Calculations on LiRuTeO<sub>6</sub> (P4<sub>2</sub>nm) with r2SCAN yield a separation of the two highest valence bands in the VBM spin channel of 0.05 eV.